## InGaZnO₄ in the amorphous phase, O atom (neighbours Zn at 1.88 Å (which has 4 O), Zn at 1.88 Å (3 O), In at 2.05 Å (5 O); 2.49 Å from the defect) at an O vacancy holding one H (charge +1; as H on metal; the missing O was bonded to 1 In, 1 Ga and 1 Zn; nearest metals Ga at 1.7 Å, Zn at 2.1 Å, In at 2.3 Å, Zn at 2.8 Å and Zn at 3.0 Å)
HSE06 ΔSCF on r2SCAN geometries results
remark: not checked against measurements; a learned potential made the glass; without the cell's charged background, about 0.2 eV higher per unit of positive charge
O 1s core-level shift (CLS) from the mean O binding energy in the pristine film: -0.23 eV